| formula | symmetry | theory | E$_{form}$ [eV per atom] | measured |
|---|---|---|---|---|
| Pr$_4$BBr$_5$ | C2/m | r²SCAN+rVV10 | -1.63 | - |
| In$_3$AsS$_2$ | Immm | DFT-r2SCAN | -0.49 | - |
| Ca$_3$Ti$_2$O$_7$ | I4/mmm | DFT-r2SCAN | -3.38 | Ca3Ti2O7 (Cmc21): formation enthalpy = -3999.1 kJ/mol (298 K) |
| Fe$_{15}$Ir | Pm$\bar{3}$m | DFT-r2SCAN | -0.05 | - |